First-principles data

CsSnAsTe (space group Pmn21) by hybrid DFT (HSE06) → calculated direct band gap 0.88 eV
vanadium tungsten carbide VWC2 (space group P6_3/mmc), (10-12) surface by DFT (r2SCAN) → WF 4.3 eV
Ti3AlB4N2 (space group P63/mmc) by DFT (r2SCAN) → cell volume per atom 9 Å^3/atom
As8Hf4O27 (space group P1) by DFT (r2SCAN) → E_f -2.1 eV/atom
Zr36Ni11PbN12 (space group Pmm2) by DFT (r2SCAN) → E_f -1.0 eV/atom
dysprosium indium oxide DyIn3O6 (space group Pcca) by hybrid DFT (HSE06) (remark: 4f levels left out) → calculated direct band gap 3.06 eV, bandgap calculated with spin–orbit coupling (SOC) 3.06 eV
magnesium beryllium phosphide MgBe2P2 (space group P-3m1) by r2SCAN+rVV10 → cell volume per atom 14 Å^3/atom
barium zirconium selenide Ba2ZrSe4 (space group I4/mmm) by vdW-DF3-opt2 → theoretical density 5.21 g/cm3, signed distance to the hull of all other phases (positive above) 54 meV atom⁻¹
Ta2FeOsAl2 (space group C2/m), (010) surface by DFT (r2SCAN) → surface energy per unit area 2.6 J/m²
calcium yttrium aluminate (CaYAlO4) (space group I4mm), (110) surface by DFT (r2SCAN) → surface energy per unit area 1.5 J/m²
tantalum monoboride (TaB) (space group Pnma), (110) surface by DFT (r2SCAN) → surface energy per unit area 3.6 J/m²
sodium lanthanum silver telluride Na3La4AgTe8 (space group R3m) by the study of doping limits (r2SCAN+rVV10, against HSE06's band edges) → EF − EV at the p-type doping limit 0.83 eV, depth of the n-type pinning level below the bottom of the conduction band 0.59 eV, min(n-type doping limit below CBM, p-type doping limit above VBM) 0.59 eV
KLi3Mg4O48Si16V4 (space group P-1) by DFT (r2SCAN) → calculated VBM–CBM gap 3.2 eV
barium copper aluminum selenide Ba7CuAl17Se32 (space group P1) by DFT (r2SCAN) → magnetization M 0.0 Bohr magnetons per atom
Li2SrGeTe4 (space group I-42m), (110) surface by r2SCAN+rVV10 → surface energy per unit area 0.4 J/m²
magnesium ditantalate (MgTa2O6) (space group P321) by NEVPT2 → position of the ³T_2(³F) band of Ni²⁺ 0.74 eV, position of the ³A_2(³F) → ³T_1(³F) band of Ni²⁺ 1.28 eV, E(³T_1(P)) of Ni²⁺ 2.99 eV
B4H2N4O7Si4 (space group P-1) by DD-r2SCANH → calculated VBM–CBM gap 8.0 eV
Cs6Pb5InBr18 (space group P-1), (110) surface by r2SCAN+rVV10 → surface energy per unit area 0.2 J/m²
Sc2Zr2GeSi2Se (space group Cmcm) by DFT (r2SCAN) → cell volume per atom 19 Å^3/atom
NaLi2Ni2O4 (space group C2/m) by DFT (r2SCAN) → cell volume per atom 10 Å^3/atom
6H-gallium(III) arsenide, temperature: 1200 by PET-MAD → thermal expansion anisotropy (α_max − α_min along the cell axes) from 300 K to 1200 K in MD with a universal potential 0.1 ppm/K
vanadium tungsten oxide VW8O25 (space group P2) by DFT (r2SCAN) → cell volume per atom 14 Å^3/atom
ScZr3N4 (space group Pm-3m) by DFT-PBEsol → cell volume per atom 12 Å^3/atom
C3CsHf12N12 (space group C2/m) by DFT-PBEsol → magnetization M 0.0 Bohr magnetons per atom
SbSe2Ta2 (space group P2_1/m) by r2SCAN+rVV10 → incompressibility 89 GPa
zirconium nitride Zr2N (space group I4_1/amd) by DFT-PBEsol → G 92 GPa, Young's modulus 233 GPa
CsSc12Si2Te12 (space group P2/m) by r2SCAN+rVV10 → incompressibility 57 GPa
Zr3FeN (space group Cmcm), (130) surface by DFT (r2SCAN) → surface energy per unit area 1.8 J/m²
V5Pt46Au12 intermetallic (space group C2/m) by DFT (LDA) → theoretical density 20.56 g/cm3, signed distance to the hull of all other phases (positive above) 35 meV atom⁻¹, electronic DOS g(EF) 0.92 per eV per atom
lanthanum manganese oxide La4Mn3O12 (space group C2/m) by DFT (r2SCAN) → magnetization M 0.0 Bohr magnetons per atom
Cl2F4Sr3 (space group P4/nmm) by hybrid DFT (HSE06) → calculated direct band gap 7.47 eV
OSW (space group R3m) by r2SCAN+D4 → cell volume per atom 14 Å^3/atom